We ran r2SCAN on BaReO4Cl (Pmn21) and found that its electron occupation of the 5p subshell per barium atom is 6.0, its occupied Ba 5p band center relative to the valence band maximum is -10.20 eV, its electron occupation of the 5d subshell per rhenium atom is 3.9, its occupied Re 5d band center relative to the valence band maximum is -4.82 eV, its electron occupation of the 2p subshell per oxygen atom is 4.8 and its occupied O 2p band center relative to the valence band maximum is -2.65 eV.

When monoclinic Sr₃CuAg (C2/m) is calculated with r2SCAN, the electron occupation of the 3d subshell per copper atom is 9.9, the mean energy of the filled copper 3d states measured from the Fermi level is -3.00 eV, the electron occupation of the 4d subshell per silver atom is 9.9 and the mean energy of the filled silver 4d states measured from the Fermi level is -4.95 eV.

We ran r2SCAN+rVV10 on tetragonal KCmTe₄ (P4/nbm) and found that its electron occupation of the 3p subshell per potassium atom is 6.0, its occupied K 3p band center relative to the valence band maximum is -14.51 eV, its Cm 6d orbital occupancy per atom is 2.1, its Cm 5f orbital occupancy per atom is 7.1, its occupied Cm 5f band center relative to the VBM is -3.82 eV and its electron occupation of the 5s subshell per tellurium atom is 1.8.

When tetragonal Ta₂IrPd (P4/mmm) is calculated with r2SCAN, the electron occupation of the 5d subshell per tantalum atom is 4.0, the mean energy of the filled tantalum 5d states measured from the Fermi level is -2.68 eV, the electron occupation of the 5d subshell per iridium atom is 7.8, the mean energy of the filled iridium 5d states measured from the Fermi level is -3.60 eV, the electron occupation of the 4d subshell per palladium atom is 9.1 and the mean energy of the filled palladium 4d states measured from the Fermi level is -3.90 eV.

We ran r2SCAN on tetragonal MgRu₂As₂ (I4/mmm) and found that its electron occupation of the 4d subshell per ruthenium atom is 7.6, its mean energy of the filled ruthenium 4d states measured from the Fermi level is -2.76 eV, its electron occupation of the 4s subshell per arsenic atom is 1.6, its mean energy of the filled arsenic 4s states measured from the Fermi level is -12.35 eV, its electron occupation of the 4p subshell per arsenic atom is 3.5 and its mean energy of the filled arsenic 4p states measured from the Fermi level is -5.09 eV.

When hexagonal Sr₂Cu₂AsP (P6̄m2) is calculated with r2SCAN, the electron occupation of the 3p subshell per phosphorus atom is 4.7 and the mean energy of the filled phosphorus 3p states measured from the Fermi level is -3.38 eV.

When monoclinic SrInF₅ (C2/c) is calculated with r2SCAN, the electron occupation of the 5s subshell per indium atom is 0.4, the occupied In 5s band center relative to the valence band maximum is -3.89 eV, the electron occupation of the 5p subshell per indium atom is 0.5, the occupied In 5p band center relative to the valence band maximum is -2.13 eV, the electron occupation of the 2p subshell per fluorine atom is 5.7 and the occupied F 2p band center relative to the valence band maximum is -1.05 eV.

We ran r2SCAN on Hf3Co4P4 (Immm) and found that its electron occupation of the 5d subshell per hafnium atom is 3.3, its mean energy of the filled hafnium 5d states measured from the Fermi level is -3.90 eV, its electron occupation of the 3d subshell per cobalt atom is 8.0, its mean energy of the filled cobalt 3d states measured from the Fermi level is -2.30 eV, its electron occupation of the 3p subshell per phosphorus atom is 3.7 and its mean energy of the filled phosphorus 3p states measured from the Fermi level is -5.56 eV.

We ran r2SCAN+rVV10 on orthorhombic Cs₂CuSb (Cmcm) and found that its electron occupation of the 5p subshell per cesium atom is 6.0, its occupied Cs 5p band center relative to the valence band maximum is -9.86 eV, its electron occupation of the 3d subshell per copper atom is 9.9, its occupied Cu 3d band center relative to the valence band maximum is -1.93 eV, its electron occupation of the 5s subshell per antimony atom is 1.7 and its occupied Sb 5s band center relative to the valence band maximum is -8.25 eV.

We ran r2SCAN on trigonal AgMoTeO₆ (P3̄1c) and found that its electron occupation of the 4d subshell per silver atom is 9.9, its occupied Ag 4d band center relative to the valence band maximum is -2.04 eV, its electron occupation of the 4d subshell per molybdenum atom is 3.5, its occupied Mo 4d band center relative to the valence band maximum is -5.13 eV, its electron occupation of the 5s subshell per tellurium atom is 0.8 and its occupied Te 5s band center relative to the valence band maximum is -10.79 eV.

We ran r2SCAN on cubic SrCaHfTiO₆ (F4̄3m) and found that its electron occupation of the 5d subshell per hafnium atom is 1.8, its occupied Hf 5d band center relative to the valence band maximum is -3.29 eV, its electron occupation of the 3d subshell per titanium atom is 2.0, its occupied Ti 3d band center relative to the valence band maximum is -3.36 eV, its electron occupation of the 2p subshell per oxygen atom is 5.1 and its occupied O 2p band center relative to the valence band maximum is -2.18 eV.

When tetragonal RhPt₃ (I4/mmm) is calculated with r2SCAN, the electron occupation of the 4d subshell per rhodium atom is 8.2, the mean energy of the filled rhodium 4d states measured from the Fermi level is -2.73 eV, the electron occupation of the 5d subshell per platinum atom is 8.9 and the mean energy of the filled platinum 5d states measured from the Fermi level is -3.55 eV.

We ran r2SCAN on orthorhombic ScPtGe (Pnma) and found that its electron occupation of the 4p subshell per germanium atom is 3.2 and its mean energy of the filled germanium 4p states measured from the Fermi level is -3.73 eV.

When La2Pd3GaSi4 (P-4m2) is calculated with r2SCAN, the electron occupation of the 5d subshell per lanthanum atom is 2.3, the mean energy of the filled lanthanum 5d states measured from the Fermi level is -2.74 eV, the electron occupation of the 4f subshell per lanthanum atom is 0.2, the mean energy of the filled lanthanum 4f states measured from the Fermi level is -2.00 eV, the electron occupation of the 4d subshell per palladium atom is 9.2 and the mean energy of the filled palladium 4d states measured from the Fermi level is -4.11 eV.

When triclinic CdAl₂Te₃Se (P1) is calculated with r2SCAN+rVV10, the electron occupation of the 4d subshell per cadmium atom is 10, the occupied Cd 4d band center relative to the valence band maximum is -8.14 eV, the electron occupation of the 3p subshell per aluminum atom is 1.8, the electron occupation of the 5s subshell per tellurium atom is 1.7, the occupied Te 5s band center relative to the valence band maximum is -10.58 eV and the electron occupation of the 5p subshell per tellurium atom is 4.6.

When Pm2UO6 (Immm) is calculated with r2SCAN, the electron occupation of the 2p subshell per oxygen atom is 4.7 and the occupied O 2p band center relative to the valence band maximum is -2.00 eV.

When orthorhombic Y₄RhSn₈ (Pmm2) is calculated with r2SCAN, the electron occupation of the 4d subshell per yttrium atom is 2.2, the mean energy of the filled yttrium 4d states measured from the Fermi level is -2.11 eV, the electron occupation of the 4d subshell per rhodium atom is 8.5, the mean energy of the filled rhodium 4d states measured from the Fermi level is -2.67 eV, the electron occupation of the 5s subshell per tin atom is 1.4 and the mean energy of the filled tin 5s states measured from the Fermi level is -7.37 eV.

When CuInTiSe3 (P21/m) is calculated with r2SCAN, the electron occupation of the 3d subshell per copper atom is 9.7, the mean energy of the filled copper 3d states measured from the Fermi level is -3.00 eV, the electron occupation of the 5s subshell per indium atom is 1.8, the mean energy of the filled indium 5s states measured from the Fermi level is -3.78 eV, the electron occupation of the 5p subshell per indium atom is 1.0 and the electron occupation of the 3d subshell per titanium atom is 2.7.

We ran r2SCAN on tetragonal NpMgPd₆ (P4/mmm) and found that its electron occupation of the 6d subshell per neptunium atom is 2.7, its mean energy of the filled neptunium 6d states measured from the Fermi level is -3.15 eV, its electron occupation of the 5f subshell per neptunium atom is 3.9, its mean energy of the filled neptunium 5f states measured from the Fermi level is -1.43 eV, its electron occupation of the 4d subshell per palladium atom is 9.3 and its mean energy of the filled palladium 4d states measured from the Fermi level is -2.66 eV.

When trigonal ordered Hf₀.₅Ti₁.₅C (P3̄m1) is calculated with r2SCAN, the electron occupation of the 5d subshell per hafnium atom is 3.0, the mean energy of the filled hafnium 5d states measured from the Fermi level is -2.36 eV, the electron occupation of the 3d subshell per titanium atom is 2.8, the mean energy of the filled titanium 3d states measured from the Fermi level is -1.93 eV, the electron occupation of the 2p subshell per carbon atom is 3.4 and the mean energy of the filled carbon 2p states measured from the Fermi level is -3.45 eV.

We ran r2SCAN on monoclinic La₂Mo₂C₃ (P2₁/c) and found that its electron occupation of the 5d subshell per lanthanum atom is 2.1, its electron occupation of the 4f subshell per lanthanum atom is 0.2, its mean energy of the filled lanthanum 4f states measured from the Fermi level is -1.99 eV, its electron occupation of the 4d subshell per molybdenum atom is 5.0, its mean energy of the filled molybdenum 4d states measured from the Fermi level is -3.26 eV and its electron occupation of the 2p subshell per carbon atom is 3.1.

When Zr3TiSe8 (R-3m) is calculated with r2SCAN+rVV10, the electron occupation of the 4d subshell per zirconium atom is 2.7, the electron occupation of the 3d subshell per titanium atom is 2.6, the occupied Ti 3d band center relative to the valence band maximum is -2.81 eV, the electron occupation of the 4p subshell per selenium atom is 4.5 and the occupied Se 4p band center relative to the valence band maximum is -2.62 eV.

When TlB3O5 (P212121) is calculated with r2SCAN, the electron occupation of the 2p subshell per oxygen atom is 4.9 and the occupied O 2p band center relative to the valence band maximum is -3.39 eV.

We ran r2SCAN on tetragonal FeRh₃Zn₂ (P4/mmm) and found that its electron occupation of the 3d subshell per iron atom is 6.4, its mean energy of the filled iron 3d states measured from the Fermi level is -3.77 eV, its electron occupation of the 4d subshell per rhodium atom is 8.6, its mean energy of the filled rhodium 4d states measured from the Fermi level is -2.33 eV, its electron occupation of the 3d subshell per zinc atom is 10 and its mean energy of the filled zinc 3d states measured from the Fermi level is -6.84 eV.